orthorhombic Zr3ZnN (Cmcm) / r2SCAN / computed band-gap energy 0.0 eV
hexagonal Ti2GaO (P63/mmc) / r2SCAN / formation energy from the elements -1.6 eV per atom
monoclinic CdSnSbP (Cc), Sn-site Pd (Pd_Sn) / r2SCAN+rVV10, against HSE06's band edges / acceptor level above the VBM 0.32 eV / energy separation between the deepest defect level and the nearest band edge 0.26 eV
tetragonal MnCuAl2(114) surface (I4/mmm) / r2SCAN / electron work function 4.1 eV
monoclinic TiTa2C2(11-1) surface (C2/c) / r2SCAN / surface energy 2.4 J m-2
orthorhombic RbSm2CuSe4(130) surface (Cmcm) / r2SCAN (remark: 4f levels left out) / VBM depth below vacuum 4.4 eV
monoclinic FeSi17N24 (Pm) / r2SCAN / shear modulus 111 GPa / Young's modulus (Y) 290 GPa
triclinic Gd12Al20O47S (P1) / r2SCAN / formation energy from the elements -3.5 eV per atom
cubic Pr3AlN (Pm-3m), neutral N vacancy (V_N) / r2SCAN (remark: 4f moments left out) / M_tot(with vacancy) − M_tot(pristine) 0.00 μB
Ag2MgGeS4 (I-4) / DD-r2SCANH with spin-orbit coupling / smallest vertical gap relative to the band gap Eg, both from DD-r2SCANH 0.00 eV
monoclinic Li2Ta3N5(20-1) surface (C2/m) / r2SCAN / surface energy 1.3 J m-2
TiMo3Sb4O4F36 (P1) / r2SCAN+rVV10 (remark: the magnetic order is undecided) / total magnetic moment per atom 0.0 μB/atom
orthorhombic FeNi2B (Pnma) / r2SCAN / total magnetic moment per atom 0.8 μB/atom
monoclinic Fe3Pd8 (C2/m) / r2SCAN+rVV10 / formation energy from the elements -0.1 eV per atom
monoclinic Hf2Ti2N3 (C2/m) / r2SCAN+rVV10 / computed band-gap energy 0.0 eV
orthorhombic HfCoAl2 (Cmcm) / r2SCAN, from the Fermi surface / ⟨ħω_p⟩ 3.91 eV